Calculated properties

At the DFT-PBEsol level, a neutral Ca vacancy in Ca2Mg5Y (I4/mmm) (32-atom cell) shows a density of states within about 0.4 eV of the Fermi level of 0.747 states/eV per atom.
According to DFT-PBEsol, the point defect Pd_Rh in La3Ir7Rh2 (C2/m, #12) (on 1 of 6 sublattice sites) has a density of states within about 0.4 eV of the Fermi level of 0.871 states/eV per atom.